{"formula": "amorphous SiO2 with 1.4 free OH per nm²", "case": "etch step (*O)2SiF2 + Cl2(g) → (*O)SiClF2 + *OCl (Cl2 breaking the Si-O back bond; once the site has reacted with 1 HF), at the Si that starts bonded to F at 1.58, F at 1.58, O at 1.59 and O at 1.61 Å, whose 1.61 Å bond breaks, 1.45 nm² cell", "xc": "transition-state theory on rev-vdW-DF2//r²SCAN+rVV10", "remark": "r2SCAN+rVV10 missed its lab check on barriers; a lower path may exist; one patch of a glass that a learned potential made; one site of one small amorphous model; other bonds change too; the surface is metastable, as it has a lower form", "log₁₀[r(1 Torr, 25 °C)/s⁻¹] for reaction from the gas phase (r per free site)": -35.3, "log₁₀[r(1 Torr, 250 °C)/s⁻¹] for reaction from the gas phase (r per free site)": -19.3, "log₁₀[r(1 Torr, 600 °C)/s⁻¹] for reaction from the gas phase (r per free site)": -10.6, "log10 of the rate constant in s⁻¹ for passage from the adsorbed state through the TS at 25 °C": -30.8, "log10 of the rate constant in s⁻¹ for passage from the adsorbed state through the TS at 250 °C": -12.6, "log10 of the rate constant in s⁻¹ for passage from the adsorbed state through the TS at 600 °C": -2.8}
{"formula": "Br-terminated Ge(111) (one Br per surface Ge atom)", "case": "etch step (*Ge)3GeBr + HF(g) → (*Ge)2GeBrF + *GeH (HF breaking the Ge-Ge back bond), 1.25 nm² cell", "xc": "transition-state theory on rev-vdW-DF2//r²SCAN+rVV10", "remark": "r2SCAN+rVV10 missed its lab check on barriers; a higher saddle may lie on the way; other bonds change too", "log₁₀[r(1 Torr, 25 °C)/s⁻¹] for reaction from the gas phase (r per free site)": -34.4, "log₁₀[r(1 Torr, 250 °C)/s⁻¹] for reaction from the gas phase (r per free site)": -18.2, "log₁₀[r(1 Torr, 600 °C)/s⁻¹] for reaction from the gas phase (r per free site)": -9.5, "log10 of the rate constant in s⁻¹ for passage from the adsorbed state through the TS at 25 °C": -28.4, "log10 of the rate constant in s⁻¹ for passage from the adsorbed state through the TS at 250 °C": -11.3}